Computed values

WMo$_3$ (No. 65), (010) face, 11.1 Å film | r²SCAN (remark: doubtful) | DOS near E$_F$ (about ±0.2 eV) 0.632 states/eV per atom
RuCuAl$_4$ (No. 97), (100) face, 11.9 Å film | LDA | DOS near E$_F$ (about ±0.2 eV) 0.470 states/eV per atom
ZrSi2-type HfSi$_2$ | PW91 | DOS near E$_F$ (about ±0.2 eV) 0.243 states/eV per atom
CoSi$_2$, (111) film, about 12 Å thick, with Ti for the outermost Si | PW91 (remark: doubtful) | DOS near E$_F$ (about ±0.2 eV) 0.773 states/eV per atom
MnGa, (110) film, about 9 Å thick ({100} on the underlying cubic axes), with Sn for the outermost Ga | GGA-PBEsol | DOS near E$_F$ (about ±0.2 eV) 0.545 states/eV per atom | electron spin polarization in an energy window around E$_F$ -21.62 % | largest local spin magnetic moment μ$_{spin}$ 2.514 μ_B
PtAg$_3$Cu$_4$ (No. 160) | GGA-PBEsol | DOS near E$_F$ (about ±0.2 eV) 0.303 states/eV per atom
CoCu (No. 187), (11$\bar{2}$0) face, 7.4 Å film | GGA-PBEsol | DOS near E$_F$ (about ±0.2 eV) 1.165 states/eV per atom | electron spin polarization in an energy window around E$_F$ -66.96 % | largest local spin magnetic moment μ$_{spin}$ 1.805 μ_B
HfMoN2 (P-6m2) | GGA-PBE | DOS near E$_F$ (about ±0.2 eV) 0.281 states/eV per atom | Fermi velocity averaged over the Fermi surface 2.322 10⁵ m/s
CoTi (No. 221), (110) face, 8.3 Å film | r²SCAN (remark: doubtful) | DOS near E$_F$ (about ±0.2 eV) 0.757 states/eV per atom
HfTiMo2C4 (C2/m), (010) surface, 6.2 Å film | GGA-PBE | DOS near E$_F$ (about ±0.2 eV) 0.553 states/eV per atom
Co$_2$CSe (No. 31), (100) face, 5.6 Å film | AM05 | DOS near E$_F$ (about ±0.2 eV) 1.026 states/eV per atom
rutile VO$_2$, (100) face, 6.9 Å film | r²SCAN | DOS near E$_F$ (about ±0.2 eV) 0.369 states/eV per atom | electron spin polarization in an energy window around E$_F$ 100 % | largest local spin magnetic moment μ$_{spin}$ 1.248 μ_B
TiAl (C2/m), (010) surface, 4.4 Å film | r²SCAN | DOS near E$_F$ (about ±0.2 eV) 0.821 states/eV per atom
CoB (Pnma), (100) surface, 10.2 Å film | rVV10 (remark: doubtful) | DOS near E$_F$ (about ±0.2 eV) 0.588 states/eV per atom
TiSi, (010) film, about 10 Å thick, with Mo for the outermost Ti | GGA-PBE | DOS near E$_F$ (about ±0.2 eV) 0.885 states/eV per atom
1T-PtSe2 (P-3m1), sheet, 5 layers | LDA | DOS near E$_F$ (about ±0.2 eV) 0.217 states/eV per atom